First-principles data

With PBEsol, we obtain for Ga2AlP2Sb (P3m1, trigonal) a second-order elastic constant C44 of 35.05 GPa, a ν_H of 0.264, a Vickers hardness predicted by an empirical model of 5.946 GPa, a polycrystalline longitudinal sound velocity of 5.385 km/s, a transverse acoustic velocity v_T in polycrystalline form of 3.048 km/s and a Debye characteristic temperature from elastic data of 355.6 K.